rock salt ZnO with Na on 16.7% of the cation sites and In on 16.7% of the cation sites, stress-free, one quasi-random Zn32Na8In8O48 cell by DFT-LDA (remark: the same calculation in HSE06 missed its lab check) => calculated band gap (counting any defect levels) 1.03 eV
the reaction CH3OH* → CH3* + OH* on Mo(110) precovered with 1.7 C6H6 per nm², 1.75 nm² cell by RPBE//rev-vdW-DF2 (remark: the program warned about an electronic state; any barrier to entering the layer is left out) => energy of the transition state relative to the gas-phase reactant 0.99 eV
amorphous InGaZnO4 (cooled at 3 K/ps), O atom (neighbours Ga at 1.90 Å (which has 4 O), Zn at 1.96 Å (4 O), Ga at 1.97 Å (4 O), Zn at 2.12 Å (5 O); 3.67 Å from the defect) at interstitial H (charge -1; as H on metal; nearest metals Zn at 1.6 Å, Ga at 1.7 Å, Zn at 3.0 Å, Ga at 3.2 Å and In at 3.3 Å) by LAK on r²SCAN geometries (remark: such values missed their lab check; a learned potential made the glass; usually not the lowest form at this charge) => quadrupole coupling C_Q of ¹⁷O 2.27 MHz, field-gradient asymmetry η 0.16
gaseous Mo(OOH)I3 by PBE0-D3(BJ)//ωB97X-D3(BJ) (remark: the singlet is spin-contaminated, so the true gap may be twice this) => energy of the singlet relative to the triplet 32.5 kJ/mol
rearranged form of amorphous HfO2 with F, then modified (added HF: 1.7 per nm²), recoil ejection of HfF5 from the surface, kick along the outward normal to the entire HfF5 group with the ligands it shares with neighbours, 1 Hf–O and 4 F–Hf surface bonds, Hf 1.84 Å beneath the top atom, cell area 1.19 nm², 0 K by r²SCAN molecular dynamics (remark: not checked against measurements; may be off, as the trajectory didn't conserve energy well; a learned potential made the glass) => outward kinetic energy left to the HfF4 once it has escaped (estimated after a recoil of 10.25 eV) 0.19 eV
α-Al2O3, (La_Al + O_i) complex, charge -1, spin 1/2, about C1 symmetry, nucleus: Al with 6 O at 1.82 to 2.18 Å, 1.85 Å from the atom with the most spin by HSE (remark: this charge is never the stable one; the isotropic part lacks core polarization) => isotropic ²⁷Al hyperfine coupling a -12.0 MHz, axial ²⁷Al hyperfine coupling b (A∥ = a + 2b) 0.82 MHz
added chlorine atom in amorphous TiSi, single periodic cell, energetically preferred site, surrounded by Ti at 2.40, 2.43, 2.44, 2.51, 2.70 Å by r²SCAN (remark: a most stable site has a host atom moved to another place, and a lower one may have been missed; a learned potential made the glass) => vibrational frequency of Cl in the fixed host (lowest of three modes) 260 cm⁻¹, vibrational frequency of Cl in the fixed host (middle of three modes) 274 cm⁻¹, vibrational frequency of Cl in the fixed host (highest of three modes) 299 cm⁻¹
hafnon (HfSiO4), (Ti_Hf + V_O) complex, most stable geometry for each charge state by HSE (remark: the supercell may bias an open shell's anisotropy; it may have changed its form; not checked against measurements) => transition level above the valence band top at +2% biaxial strain in the (001) plane (+1/0) 3.989 eV
gas-phase oxidative addition Ir(EtCp)(CO) + CH4 → IrH(EtCp)(CH3)(CO) by ωB97M-V on a saddle from the learned potential OrbMol-v2 (remark: not checked against measurements; DFT didn't confirm this saddle; strong spin-orbit coupling is left out) => transition-state electronic energy relative to the separated reactants (singlet path, step 2 of 2) -64.9 kJ/mol
the gas-phase oxidative addition RhCp(CO) + HBr → RhHCpBr(CO) by ωB97M-V//ωB97X-D3(BJ) (remark: this method missed its lab check on transition metals' reaction enthalpies) => reaction enthalpy at 298 K -182.6 kJ/mol, Gibbs energy of reaction at 100 °C and 1 bar -125.4 kJ/mol, Gibbs energy of reaction at 200 °C and 1 bar -109.6 kJ/mol, Gibbs energy of reaction at 300 °C and 1 bar -93.8 kJ/mol, Gibbs energy of reaction at 400 °C and 1 bar -78.0 kJ/mol
amorphous phase of In-Ga-Zn-O with 3:1:1 cation stoichiometry, O atom (bonded to 3 In at 2.02 to 2.18 Å), quenched structure 5, no defects by LAK on r²SCAN geometries (remark: such values missed their lab check; a learned potential made the glass) => quadrupole coupling C_Q of ¹⁷O 2.70 MHz
TiSi (space group Pnma, no. 62), freestanding [010]-oriented nanowire, 1.02 nm in diameter,, 20-atom Ti10Si10 repeat unit by r²SCAN => share of the bulk's bonds lost in the ideal cut (bonds of up to 3.08 Å) 25 %, share of undercoordinated atoms in the ideal cut 70 %
WSi2 (space group I4/mmm, no. 139), point defect Si_i by GGA-PBEsol (remark: the same calculation in r2SCAN missed its lab check on diffusion in compounds; may not be converged with the cell's size) => activation energy of diffusion, formation plus migration (in the basal plane, stoichiometric crystal at 300 °C) 6.33 eV, activation energy of diffusion, formation plus migration (along c, stoichiometric crystal at 300 °C) 8.23 eV
bilayer of GaSe-type In2SSe (S-In-In-Se from the bottom) on GaSe-type In2SSe (Se-In-In-S from the bottom) in AbbA AbbA stacking, stacking listed bottom to top, anions in uppercase by r²SCAN+rVV10 (remark: not checked against measurements) => energy relative to AbbA BccB stacking 95.12 meV per unit cell, interlayer spacing between the facing atomic planes 3.795 Å
Si4O5N2 glass, reaction Si-N + HBr → Si-Br + H-N of one molecule with one Si-N bond, cleavage of one typical 1.73 Å bond between the attacked Si (bonded to 2 O, 2 N) and N (bonded to 3 Si, at 123° and 125° to the cleaved bond) by PBE0-D3(BJ) on r²SCAN+rVV10 geometries (remark: a learned potential made the glass) => calculated gap of the cell at Γ (before the molecule comes) 6.07 eV, calculated gap of the cell at Γ (with the molecule beside it, before it reacts) 6.14 eV
monoclinic Ga2O3, point defect Ir_Ga, charge +1, spin 1/2, on the Ga site with 6 O at a mean 2.00 Å, about Cs symmetry, nucleus: Ga with 6 O at 1.91 to 2.14 Å, 3.13 Å from the atom with the most spin, mean of 2 alike by DD-PBE0 on HSE06 geometries => quadrupole coupling eQVzz/h of ⁶⁹Ga 11.2 MHz, net spin on the atom (in its Voronoi cell) 0.002 electrons